Computed values

* o-hafnium oxide in No. 29, hafnium vacancy, spin magnetic moments of 1 and 0 μB in charge states -1 and -2, respectively: r²SCAN (remark: such energies were too low in their lab check) vertical optical emission energy, conduction band to defect, charge -1 before capture 2.39 eV, optical ionization energy (vertical) for electron detrapping from charge -2 4.78 eV, E_em for hole capture at q = -2 (vertical, if radiative) 0.16 eV, vertical optical transition energy for hole ionization at q = -1 2.55 eV